First-principles data

gas-phase dissociative ionization e⁻ + SiMe2(NHMe) → SiMe(NHMe)⁺ + CH3 + 2 e⁻ by ωB97M-V//ωB97X-D3(BJ) (remark: not checked against measurements) -> thermochemical threshold E_th(0 K) 9.68 eV
Si–C bond cleavage in the SiC or SiCO cluster model SiF3-CH2SiH3 by OH⁻ in aqueous solution, 3 additional explicit water molecules, 1 M etchant, associative mechanism by LC-ωPBE-D3(BJ)/SMD//B3LYP-D4 (remark: this method missed its lab check) -> complexation free energy at 25 °C (reactant complex minus separated reactants) 32.1 kJ/mol, free energy of the adduct intermediate relative to the isolated reactants at 25 °C -53.2 kJ/mol, Gibbs energy of the second transition state relative to the separated reactants (Si-O forms, Si-C breaks and H transfer, 25 °C) 86.4 kJ/mol, G_rel of the product complex (25 °C, reference: infinitely separated reactants) -139.8 kJ/mol
bixbyite indium oxide, Cl incorporated on the O sublattice by DD-RSH-CAM (remark: a further charge may be stable; this method missed its lab check) -> maximum stable charge state 1 e, lowest stable charge state 0.00 e
gaseous RuMeF, name: fluoro(methyl)ruthenium by ωB97X-D3(BJ) -> Hirshfeld atomic charge of Ru 0.60 e, q_Hirshfeld(CH₃) -0.24 e, Hirshfeld atomic charge of F -0.37 e, Hirshfeld spin on Ru 3.62, Hirshfeld spin population on CH₃ 0.17, Hirshfeld spin on F 0.20
monoclinic HZO [Pc, monoclinic], oxygen–zirconium divacancy, polar orthorhombic phase, Hf and Zr in alternate (001) planes, charge -3, spin 1/2, on the O site with 1 Hf and 2 Zr at a mean 2.11 Å, about C1 symmetry, nucleus: O with 2 Hf at 2.13 to 2.22 Å and 2 Zr at 2.13 to 2.26 Å, 5.59 Å from the atom with the most spin by PBEsol on HSE06 geometries -> isotropic hyperfine interaction with the oxygen-17 nucleus -13.9 MHz, ¹⁷O anisotropic hfi parameter (A∥ − a)/2 -0.99 MHz, e²qQ/h for ¹⁷O -1.41 MHz, net unpaired spin inside the atomic Voronoi polyhedron 0.011 electrons
gaseous Ru(Me-amd)(CO)2, name: dicarbonyl(N,N'-dimethylacetamidinato)ruthenium by ωB97M-V//ωB97X-D3(BJ) -> contribution of ruthenium 4d atomic orbitals to the molecular orbital holding the excess electron in the relaxed anion 76 %, contribution of ruthenium 5s atomic orbitals to the molecular orbital holding the excess electron in the relaxed anion 19 %, RMS orbital radius of the additional electron in the relaxed negative ion 1.4 Å
pristine Cu(111), surface Cu atom (bonded to 9 Cu, and to Cl of the adsorbate; level with the adsorbate-free surface's top heavy atom; one of 3 alike) beside adsorbed atomic Cl, adsorbed at a surface density of 1.14 × 10¹⁴ per cm² by r²SCAN ΔSCF on r²SCAN+rVV10 geometries -> Cu 2p3/2 XPS peak position on a Fermi-referenced binding-energy scale calibrated with one measured line 932.57 eV, Cu 2p3/2 relative binding energy (substrate line set to zero) -0.23 eV, Cu 2p3/2 CLS in the initial-state approximation, relative to the substrate peak -0.33 eV, core-hole screening contribution to the Cu 2p3/2 BE shift relative to the substrate signal 0.10 eV
migration of the H atom from a deeper site toward the Al-terminated (110) surface of Al3Ta, H areal density 1.4 × 10¹⁴ cm⁻², depth 2.15–4.3 Å → 0–2.15 Å, lowest-energy subsurface site in each range, w/o tunneling by rev-vdW-DF2 + harmonic transition-state theory (remark: not checked against measurements) -> base-10 logarithm of the rate constant in s⁻¹ at 200 °C 9.3, base-10 logarithm of the rate constant in s⁻¹ at 300 °C 9.9, base-10 logarithm of the rate constant in s⁻¹ at 400 °C 10.4
KNbO3 perovskite, fully relaxed, R3m, pseudocubic setting, a ≤ b ≤ c by DFT (PBEsol) (remark: not checked against measurements; one mode may be slightly unstable) -> mean bridging-anion bond angle between neighbouring octahedra 171.8 degrees, maximum lattice angle deviation from 90° 0.1 degrees
La2Si2O7 in non-crystalline form, reaction La-O + H2O → La-OH + H-O of one molecule with one La-O bond, at one 2.64 Å bond picked as typical, with the attacked La bonded to 8 O, and the leaving O to 1 Si and 3 La at angles of 94°, 98° and 113° to the bond, in the product by r²SCAN+rVV10 (remark: a learned potential made the glass; other bonds change too; the attacked bond doesn't fully break) -> d(La–O) between the attacked and leaving atoms 2.78 Å, interatomic distance from the attacked La center to the O of the reacting molecule 2.41 Å, distance between the O of the molecule and the transferred H 3.69 Å, distance of the transferred hydrogen atom from the leaving oxygen atom 1.05 Å
gaseous Co(C8H12)(C9H7) (C8H12 has SMILES CC1=C(C)C(C)=C1C, C9H7 has SMILES c1cc[c-]2cccc2c1), from the crystal with space group P21, 2 formula units per primitive cell by r²SCAN on an unrelaxed geometry taken from a crystal -> energy of the S = 1 state relative to the S = 0 state 176 kJ/mol, energy of the S = 2 state relative to the S = 0 state 406 kJ/mol
gallium nitride, As incorporated on the Ga sublattice, +2 charge state, excluding phonon scattering by free carriers, isotropic average by r²SCAN + T-matrix and Boltzmann transport (remark: this method missed its lab check on dopants that give free carriers; the defect's scattering is probably a little low) -> 300 K lattice thermal conductivity at a defect density of 1E17 cm-3 240 W/(m K), phonon thermal conductivity at 300 K and a defect density of 1 × 10¹⁸ cm⁻³ 239 W/(m K), lattice thermal conductivity κ_l (300 K, 1e19 defects/cm³) 229 W/(m K), κ_ph (T = 300 K, N_def = 1 × 10²⁰ cm⁻³) 177 W/(m K), κ_ph (T = 300 K, n_def = 1 × 10²¹ cm⁻³) 101 W/(m K)
beta-Si3N4 [P63/m], Pt on Si's site by r²SCAN with HSE06 band edges (remark: a charge may not be stable) -> zero-phonon line for hole capture in charge state -2 3.40 eV, relaxation energy for hole capture in charge state -2 0.96 eV, average phonon energy ⟨ħω⟩ for hole trapping at a defect of charge -2 67 meV, lower limit of the Huang-Rhys parameter for hole capture at q = -2 14.4, classical hole capture barrier from the configuration coordinate diagram (initial charge -2) 1.55 eV, photoluminescence linewidth at 300 K for recombination of a valence-band hole with the defect in charge state -2 0.64 eV
reaction of H3O⁺(aq) with the GaAs model cluster Ga(OH)2(H2O)-AsH2 that hydrolyzes the Ga–As bond, 1 further explicit water, etchant at 1 mol/L, hydrolysis by r²SCAN-D4/SMD//B3LYP-D4 (remark: this method missed its lab check; the vibrations don't confirm a saddle; includes the metal's uptake of water; the metal may hold too few waters; with so few waters the separated reactants lie too high, so the etchant seems too reactive) -> Gibbs free energy of TS2 (Ga–As bond cleavage) relative to the separated reactants at 25 °C 11.5 kJ/mol
Co [P63/mmc], N trapped at a vacancy, ferromagnetic, vacancies in equilibrium, under 1 bar of N2, if no compound forms by r²SCAN on rescaled RPBE geometries (remark: not checked against measurements; this functional tends to overestimate metals' moments) -> log10 of the nitrogen solubility (atoms per host atom) at 100 °C -31.2, log10 of the nitrogen solubility (atoms per host atom) at 400 °C -18.9, log10 of the nitrogen solubility (atoms per host atom) at 800 °C -13.2
initially unpassivated aluminum (111) surface with chlorine adsorbed to an areal density of 3.6 atoms/nm², 0.83 nm² supercell by r²SCAN+rVV10 (remark: a rebuilt layer, which a real surface needn't reach) -> number of severed backbonds in the slab cell 7